Compound  Symmetry  Case  Theory  Remark  Result
4H-SiC  -  Mg–B complex (Mg_Si–B_Si), most favourable atomic arrangement for each defect charge  HSE06  the spin is unsure; not checked against measurements  transition level above valence band (-1/-2) 1.13 eV; pressure coefficient of the transition level's height above the valence band (-1/-2) 3 meV/GPa; pressure coefficient of the transition level's depth below the conduction band (-1/-2) -1 meV/GPa
HfO2  Pca21  Mg on Hf's site, net spin 0 μB at charge 0 and 1 μB at charge -1  r²SCAN  one charge is never the lowest (negative U); this method missed its lab check  transition level above valence band (0/-1) 0.65 eV; transition level below conduction band (0/-1) 4.29 eV